Simulation summary

Formula & Theory & Remark & Result \\
\hline
C-type Lu2O3(110)/orthorhombic Sr2SnS4(010) stack, coincidence cell 2 & r2SCAN+rVV10 & - & work of separation 0.972 J/m²; shortest distance across 2.35 Å; interface dipole 0.0700 eV \\
Fm-3m YSe(100) on F-43m InSb(100) & r2SCAN+rVV10 & this method failed a lab check: work of separation & work of separation 0.919 J/m² \\
R-3m KYS2(10-14) on F-43m LiZnP(110) & r2SCAN+rVV10 & - & work of separation 0.768 J/m²; shortest distance across 2.38 Å; interface dipole -0.666 eV \\
hexagonal Hf3Al3C5(0001)/tetragonal MgSiAs2(100) stack & r2SCAN+rVV10 & this method failed a lab check: work of separation & work of separation 2.04 J/m² \\
tetragonal BaS3(100)/tetragonal Ba2SnO4(001) stack & r2SCAN+rVV10 & - & work of separation 0.316 J/m²; shortest distance across 3.13 Å; interface dipole 0.798 eV \\
tetragonal Ti5Se4(100)/hexagonal Ru(0001) stack, coincidence cell 3 & r2SCAN+rVV10 & - & work of separation 2.07 J/m²; shortest distance across 2.34 Å; contact potential -1.60 eV \\
two-layer ScOI slab & r2SCAN+rVV10 & - & work of separation 0.221 J/m²; shear stiffness 7.59 GPa/nm; gap between the layers' outermost nuclei 3.23 Å \\
cubic Rb2TeCl6(100)/monoclinic HfZrO4(001) [ferroelectric hafnia (100)] stack & r2SCAN+rVV10 & - & work of separation 0.375 J/m²; shortest distance across 2.78 Å; interface dipole -2.20 eV \\
rhombohedral BaNiF6(11-20)/hexagonal InN(0001)A stack & r2SCAN+rVV10 & - & work of separation 1.59 J/m²; shortest distance across 1.48 Å \\
Fe2P-type Pd2Si(11-21)/cubic InAs(110) stack & r2SCAN+rVV10 & this method failed a lab check: work of separation & work of separation 1.27 J/m² \\
hexagonal YSi2(10-10)/rhombohedral NaRhO2(10-14) stack, coincidence cell 2 & r2SCAN+rVV10 & this method failed a lab check: work of separation & work of separation 1.98 J/m² \\
Cu3Au(111)/TeO2(101) (paratellurite type) & r2SCAN+rVV10 & this method failed a lab check: a work of adhesion's change between two substrates & work of separation 0.760 J/m²; work of adhesion (at most twice the metal's surface energy) 0.761 J/m²; contact angle 122 degrees \\
body-centered cubic Li(110)/B2 TmTl(110) stack & r2SCAN+rVV10 & - & work of separation 1.38 J/m²; shortest distance across 2.77 Å; contact potential -0.620 eV \\
tetragonal SmSF(001)/hexagonal MoS2(0001) stack & r2SCAN+rVV10 & - & work of separation 0.298 J/m²; shortest distance across 3.48 Å; interface dipole -0.0984 eV \\
orthorhombic Nb5B6(010)/fcc Cu(111) stack, coincidence cell 3 & r2SCAN+rVV10 & - & work of separation 3.78 J/m²; shortest distance across 2.49 Å; contact potential -0.711 eV \\
Cmcm ZrSi2(010) on R-3m LiCoO2(10-14) & r2SCAN+rVV10 & this method failed a lab check: work of separation & work of separation 2.91 J/m² \\
orthorhombic AlInN2(110) [wurtzite (10-10)]/tetragonal MgH2(101) stack & r2SCAN+rVV10 & - & work of separation 1.52 J/m²; shortest distance across 1.72 Å; interface dipole -0.416 eV \\
P4/nmm LaSF(001) on Cmcm Ta3N5(001) & r2SCAN+rVV10 & - & work of separation 0.729 J/m²; shortest distance across 2.60 Å; interface dipole 0.278 eV \\
monoclinic BaBiO3(20-1)/trigonal MgCl2(0001) stack & r2SCAN+rVV10 & - & work of separation 0.160 J/m²; shortest distance across 3.41 Å; interface dipole 0.0939 eV \\
Ibam SiSe2(010) on R-3m RbDyO2(0001) & r2SCAN+rVV10 & - & work of separation 0.200 J/m²; shortest distance across 3.70 Å; interface dipole 2.12 eV \\
cubic GaAs(110)/hexagonal CaTa4O11(11-20) stack & r2SCAN+rVV10 & - & work of separation 0.845 J/m²; shortest distance across 1.91 Å; interface dipole 0.619 eV \\
I4/mmm NbPd3(101) on Pnma TiSi(001) & r2SCAN+rVV10 & - & work of separation 4.07 J/m²; shortest distance across 2.27 Å; contact potential -0.215 eV \\
tetragonal MoSi2(101)/rhombohedral Bi2Se3(0001) stack & r2SCAN+rVV10 & this method failed a lab check: work of separation & work of separation 0.732 J/m² \\
tetragonal SrGa4(101)/hexagonal SrP(10-10) stack & r2SCAN+rVV10 & this method failed a lab check: work of separation & work of separation 1.44 J/m² \\
mullite-type Bi2Al4O9(100)/cubic InP(110) stack & r2SCAN+rVV10 & - & work of separation 0.644 J/m²; shortest distance across 2.10 Å; interface dipole -1.21 eV \\
tetragonal CoGa3(100)/hexagonal Mg(10-11) stack & r2SCAN+rVV10 & - & work of separation 1.95 J/m²; shortest distance across 2.55 Å; contact potential 0.476 eV \\
cubic KMnF3(100)/monoclinic Ga2O3(100) stack & r2SCAN+rVV10 & - & work of separation 1.26 J/m²; shortest distance across 2.02 Å; interface dipole -0.795 eV \\
P-3m1 PtSe2(0001) on Im-3m W(100) & r2SCAN+rVV10 & - & work of separation 2.66 J/m²; shortest distance across 2.54 Å; contact potential 0.498 eV \\
cubic ZnSe(110)/cubic Mg2Ge(111) stack & r2SCAN+rVV10 & - & work of separation 0.620 J/m²; shortest distance across 2.52 Å; interface dipole 1.61 eV \\
rhombohedral SrZrN2(10-14)/cubic ZnSe(110) stack & r2SCAN+rVV10 & - & work of separation 0.797 J/m²; shortest distance across 1.95 Å; interface dipole -2.56 eV \\
hexagonal Re(0001)/face-centered cubic Au(111) stack & r2SCAN+rVV10 & - & work of separation 3.24 J/m²; shortest distance across 2.70 Å; contact potential -0.298 eV \\
cubic Ir3Ge7(110)/cubic CdSe(110) stack & r2SCAN+rVV10 & this method failed a lab check: work of separation & work of separation 1.08 J/m² \\